First-principles data

| Formula | Symmetry | System | Method | Remark | Result |
|---|---|---|---|---|---|
| Cu(100) (clean surface) | - | surface Cu atom (bonded to 8 Cu, and to Zr of the adsorbate; 0.3 Å below the adsorbate-free surface's top heavy atom) beside intact adsorbed ZrCl4, surface concentration Γ = 0.99 nm⁻² | r2SCAN+rVV10 | - | d_min(Cu–Cu) 2.36 Å; maximum Cu–Cu bond length 2.52 Å; length of the Cu-Zr bond to the adsorbed species 2.42 Å |
| α-cristobalite SiO2(101) with a surface Si-CH3 density of 4.9 nm⁻² | - | etch step (*O)3Si(CH3) + HF(g) → (*O)2SiF(CH3) + *OH (HF breaking the Si-O back bond), simulation cell of 1.63 nm² | HSE06-D3(BJ)//r2SCAN+rVV10 | - | calculated thin-slab energy gap before the reaction step, taking surface states into account 7.37 eV; position of the slab's highest filled level prior to reaction, with the vacuum level set to zero -8.13 eV; vacuum-aligned LUMO level of the starting slab -0.77 eV; calculated Eg of the thin slab with adsorbed products, surface states included 7.28 eV |
| 2H-tungsten diselenide | - | O_Se-Cl_Se, 2H polytype, at the measured lattice, charge 0, Cs symmetry, local vibrational mode: the 3rd highest of 4 | RPBE | - | vibrational wavenumber in the harmonic approximation using a cell with 72 sites and a single k point 474 cm-1 |
| monoclinic hafnia | - | F_i-Zr_Hf, charge -1, atom: F with 2 Hf at 2.15 to 2.29 Å, 6 O at 2.26 to 2.58 Å and 1 Zr at 2.43 Å, part of the defect | r2SCAN ΔSCF | such values missed their lab check, which had only other elements | F 1s core-level shift with respect to F_O in the +1 charge state -2.16 eV; initial-state contribution to the F 1s core-level shift relative to substitutional F on the O site in charge state +1 -1.97 eV; core-hole screening contribution to the F 1s binding-energy shift with respect to substitutional F_O with charge +1 -0.19 eV |
| ZrN(100) from a bare start, with 2.4 N per nm² substituted, each by 3 Cl | - | surface area of 0.84 nm² per cell | r2SCAN+rVV10 | from a provisional projection | ICOHP_avg,before of retained Zr–N back bonds for surface Zr that ends up bonded to 2 added Cl -3.73 eV; avg. ICOHP (Zr–N back bonds, intact), after modification, surface Zr bound to 2 added Cl -3.52 eV |
| inverse spinel zinc orthostannate | P4_122 | point defect As_i | r2SCAN with HSE06 band edges | a lower state may be missing | lowest stable defect charge state 0.00 e |
| amorphous In-Zn oxide (In:Zn = 5:1) | - | O atom (bonded to 3 In at 2.04 to 2.15 Å), defect-free, quenched sample 4 | DFT (r2SCAN) | such values missed their lab check; a learned potential made the glass | ¹⁷O QCC (C_Q) 5.32 MHz; EFG asymmetry parameter η 0.43 |
| adsorbed HBr on tetragonal MoSi2(112) (Si termination, 6.5 Br/nm² preadsorbed) | - | in-plane cell area 1.24 nm² | rev-vdW-DF2 | the surface itself rearranges; the layer has a lower arrangement that the search missed | net adsorbate charge (Bader partitioning of the electron density) -0.02 e; ΔWF on adsorption 0.16 eV; wavenumber of the stiffest harmonic adsorbate mode 2372 cm-1 |
| Si on Al's site near the interface of Al2O3 on Si(001) | - | lower Si(001)/a-Al2O3 interface (interface 2), 3.6 Å into the a-Al2O3, site bonded to 4 O | TASK | one site in one model; shallow levels aren't counted; includes a wider rearrangement of the stack | stable defect charge state q from VBM to CBM of Si 1 e |
| Ru(0001) with a (2×2) O adlayer at quarter-monolayer coverage in hcp hollows | - | band of the Ru-O stretch of O bonded to three Ru and Ti (the lower in wavenumber of 2 such; 2 modes per cell) at the reacting site after the step Ti(NMe2)4 → Ti(NMe2)3* + NMe2*, in-plane cell area of 1.0 nm² | rev-vdW-DF2 | such values missed their lab check in r2SCAN+rVV10; the product may have lower forms | harmonic vibrational frequency (intensity-weighted average) 417 cm-1 |
| amorphous In-Ga-Zn oxide (In:Ga:Zn = 3:1:1) | - | In atom (bonded to 4 O; to 5 O without the defect; 3.67 Å from the defect) at interstitial H (charge +1; as a hydroxyl; nearest metals Ga at 2.4 Å, Zn at 2.4 Å, Zn at 2.7 Å, In at 3.0 Å and In at 3.2 Å) | DFT (r2SCAN) | such values missed their lab check, which had only other elements; a learned potential made the glass | ¹¹⁵In NMR quadrupolar coupling parameter C_Q 380 MHz; EFG asymmetry parameter η 0.85 |
| nickel disilicide | Fm-3m | interstitial Al (Al_i) diffusion | RPBE on r2SCAN geometries | not checked against measurements | activation energy for migration in three dimensions 1.33 eV; dissolution energy of Al at the rate-limiting saddle point (reference: bulk aluminum) 4.21 eV |